beta-silicon nitride [P6_3/m, no. 176], complex of antisite Si on the N sublattice and H in an interstitial position, charge -1, spin 1/2, on the N site with 3 Si at a mean 1.74 Å, about C1 symmetry, nucleus: N with 3 Si at 1.72 to 1.77 Å, 3.63 Å from the atom with the most spin | PBEsol on HSE06 geometries (remark: this charge is never the stable one) | isotropic ¹⁴N hyperfine coupling a 11.0 MHz | axial ¹⁴N hyperfine coupling b (A∥ = a + 2b) 1.24 MHz | quadrupole coupling eQVzz/h of ¹⁴N -2.06 MHz | net spin on the atom (in its Voronoi cell) 0.031 electrons
wurtzite gallium nitride [P6_3mc, no. 186], antisite Ga on the N sublattice, charge +1, spin 3/2, about C3v symmetry, nucleus: N with 4 Ga at 1.92 to 1.95 Å, 3.23 Å from the atom with the most spin, mean of 3 alike | r²SCAN on HSE06 geometries (remark: in a test radical the isotropic part was over 25% off the all-electron value) | isotropic ¹⁴N hyperfine coupling a 6.31 MHz | axial ¹⁴N hyperfine coupling b (A∥ = a + 2b) 1.48 MHz
wurtzite aluminum nitride, complex of B replacing Al and an Al monovacancy, charge -2, spin 1/2, about C1 symmetry, nucleus: N with 4 Al at 1.88 to 1.90 Å, 2.91 Å from the atom with the most spin | r²SCAN on HSE06 geometries (remark: in a test radical the isotropic part was over 25% off the all-electron value) | isotropic ¹⁴N hyperfine coupling a 3.11 MHz | axial ¹⁴N hyperfine coupling b (A∥ = a + 2b) 1.51 MHz